Computed values

At the r2SCAN level, InBa₂Te₄ (space group #11) shows a separation of the closest pair of atoms of 2.742 Å.
At the PBEsol level, Cl substituting for N in MAX-phase AlTi₂N (1 in 8) shows an electronic DOS in a window of about ±0.4 eV centered on the Fermi energy of 0.461 states/eV per atom.